TaSe2 (space group R-3m), (0001) surface, ending in Se over Ta by r²SCAN+rVV10 -> cleavage energy E_cl 24.0 meV/Å², average surface stress (f_xx + f_yy)/2 (positive in tension) -0.2 N/m
GeIrS3 (space group P21/m), (001) surface, ending in S over S and Ge by r²SCAN+rVV10 -> cleavage energy E_cl 22.0 meV/Å², average surface stress (f_xx + f_yy)/2 (positive in tension) 0.1 N/m
GeP2 (space group Pbam), (010) surface, ending in P over P and P by r²SCAN+rVV10 -> cleavage energy E_cl 22.2 meV/Å², average surface stress (f_xx + f_yy)/2 (positive in tension) -0.1 N/m
monoclinic FeI2 (space group No. 12), (001) surface, I termination above Fe by r²SCAN+U+rVV10 -> cleavage energy E_cl 14.5 meV/Å², average surface stress (f_xx + f_yy)/2 (positive in tension) 0.0 N/m
rhombohedral Bi3Se4 (space group No. 166), (0001) surface, Se termination above Bi by r²SCAN+rVV10 -> cleavage energy E_cl 19.1 meV/Å², average surface stress (f_xx + f_yy)/2 (positive in tension) 0.3 N/m
rhombohedral ZrNBr (space group No. 166), (0001) surface, Br termination above Zr by r²SCAN+rVV10 -> cleavage energy E_cl 17.1 meV/Å², average surface stress (f_xx + f_yy)/2 (positive in tension) 0.0 N/m
rhombohedral AgCSO3F3 (space group No. 148), (0001) surface, 3 F termination above C by r²SCAN+rVV10 -> cleavage energy E_cl 9.5 meV/Å², average surface stress (f_xx + f_yy)/2 (positive in tension) 0.0 N/m
orthorhombic ScAlTe3 (space group No. 40), (010) surface, Te termination above Te and Al by r²SCAN+rVV10 -> cleavage energy E_cl 10.3 meV/Å², average surface stress (f_xx + f_yy)/2 (positive in tension) 0.0 N/m
monoclinic SiAs (space group C2/m), (20-1) surface, ending in As over 2 As by r²SCAN+rVV10 -> cleavage energy E_cl 17.7 meV/Å², average surface stress (f_xx + f_yy)/2 (positive in tension) 0.2 N/m
triclinic C10H13O11Pr (space group No. 2), (010) surface, 2 H (out of H3O) termination above HO (out of H3O) and CH3 by r²SCAN+rVV10 (remark: 4f levels left out) -> cleavage energy E_cl 25.6 meV/Å², average surface stress (f_xx + f_yy)/2 (positive in tension) -0.1 N/m
monoclinic HfSe2S (space group No. 11), (001) surface, 2 Se termination above Hf by r²SCAN+rVV10 -> cleavage energy E_cl 22.6 meV/Å², average surface stress (f_xx + f_yy)/2 (positive in tension) 0.1 N/m
tetragonal Zr3Te2 (space group No. 139), (001) surface, Te termination above Zr by r²SCAN+rVV10 -> cleavage energy E_cl 28.5 meV/Å², average surface stress (f_xx + f_yy)/2 (positive in tension) 0.1 N/m
monoclinic EuUI6 (space group No. 15), (001) surface, 3 I termination above EuU by r²SCAN+rVV10 -> cleavage energy E_cl 11.0 meV/Å², average surface stress (f_xx + f_yy)/2 (positive in tension) 0.0 N/m
rhombohedral Bi2MnTe4 (space group No. 166), (0001) surface, Te termination above Bi by r²SCAN+rVV10 -> cleavage energy E_cl 19.3 meV/Å², average surface stress (f_xx + f_yy)/2 (positive in tension) 0.1 N/m
rhombohedral SbI3, (0001) surface, 3 I termination above 2 Sb by r²SCAN+rVV10 -> cleavage energy E_cl 13.5 meV/Å², average surface stress (f_xx + f_yy)/2 (positive in tension) 0.0 N/m
Nb7S12 (space group C2/m), (001) surface, ending in 3 S over 3 Nb by r²SCAN+rVV10 -> cleavage energy E_cl 26.4 meV/Å², average surface stress (f_xx + f_yy)/2 (positive in tension) -0.1 N/m